Calculated properties

We ran HISS on a sheet of ScOI (scandium oxyiodide) and found that its computed largest gap near E<sub>F</sub> is 3.568 eV and its computed ε(lowest unoccupied) − ε(highest occupied) is 3.568 eV.
When the Te<sub>Se</sub> defect (next to 3 Cd and 1 Ga) in monoclinic AgCd<sub>2</sub>GaS<sub>2</sub>Se<sub>2</sub> (space group Cm) (on 1 of 8 sublattice sites) is calculated with GW (G₀W₀@r²SCAN), the computed largest gap near E<sub>F</sub> is 0.714 eV and the computed ε(lowest unoccupied) − ε(highest occupied) is 0.714 eV.
When tetragonal Zr<sub>2</sub>TiNi (space group P4/mmm) is calculated with r2SCAN, the density of states within about 0.4 eV of the Fermi energy is 1.049 states/eV per atom.
We ran optB86b-vdW on the Se<sub>S</sub> defect in a sheet of ZrS<sub>2</sub> (zirconium disulfide) (2.08% Se doping) and found that its electron affinity χ is 5.37 eV.
When triclinic AlBiV<sub>2</sub>O<sub>8</sub> (space group P-1) is calculated with WC (remark: doubtful: it includes the strain energy of another functional's geometry), the formation energy from the elements is -2.31 eV atom⁻¹.
When the (100) surface of orthorhombic Ca<sub>8</sub>Mg<sub>2</sub>In (space group Imm2) (t<sub>film</sub> = 8.2 Å) is calculated with PBEsol, the WF is 3.00 eV.
When SrS6 (space group C2/c) is calculated with LDA (remark: doubtful), the electron band mass is 0.59 m_e.
We ran PBEsol on trigonal Ba<sub>2</sub>SeH<sub>2</sub> (space group P-3m1) and found that its computed largest gap near E<sub>F</sub> is 1.852 eV and its computed ε(lowest unoccupied) − ε(highest occupied) is 1.852 eV.
We ran v2-sregTM on the neutral V<sub>Pd</sub> defect (site 2 of 5) in tetragonal CrPd<sub>14</sub>Ga (space group P4/mmm) (supercell of 32 atoms) (remark: doubtful) and found that its total spin magnetic moment of the cell is 6.675 μB.
We ran r²SCAN+SOC on the (110) surface of tetragonal Ti<sub>3</sub>W<sub>2</sub>Zn (space group P4/mmm) (t<sub>film</sub> = 4.5 Å) (remark: doubtful: it includes the strain energy of another functional's geometry) and found that its E<sub>surf</sub> is 2.39 J m⁻².
When the Al<sub>In</sub> defect (site 4 of 4) in monoclinic ordered Sc<sub>0.2</sub>In<sub>0.8</sub>N (space group Cm) (on 1 of 12 sublattice sites) is calculated with LDA (remark: doubtful: it includes the strain energy of another functional's geometry), the substitution energy E<sub>sub</sub> is -2.82 eV.
We ran r²SCAN+SOC on the (010) surface of orthorhombic SrAg<sub>2</sub>InGa (space group Imm2) (t<sub>film</sub> = 4.5 Å) (remark: doubtful: it includes the strain energy of another functional's geometry) and found that its E<sub>surf</sub> is 0.81 J m⁻².
We ran r2SCAN on tetragonal WRuNi<sub>2</sub> (space group P4/mmm) and found that its unit-cell edge length a is 3.633 Å and its lattice parameter c is 3.785 Å.
When the Pd<sub>Ca</sub> defect in rock salt quicklime (space group Fm-3m) (on 1 of 16 sublattice sites) is calculated with r2SCAN, the total spin magnetic moment of the cell is 2 μB and the largest atomic spin magnetic moment is 1.278 μB.
We ran PBEsol+D3 on the neutral V<sub>As</sub> defect (site 1 of 6) in monoclinic GaAl<sub>2</sub>As<sub>3</sub> (space group Pm) (supercell of 24 atoms) and found that its computed ε(lowest unoccupied) − ε(highest occupied) is 0.000 eV.
We ran r²SCAN+D3(BJ) on the (11-20) surface of hexagonal BaAuO<sub>2</sub> (space group P6<sub>3</sub>/mmc) (t<sub>film</sub> = 4.2 Å) (remark: doubtful: a missing or small moment may come from starting with too little spin, or none) and found that its density of states within about 0.2 eV of the Fermi energy is 1.709 states/eV per atom.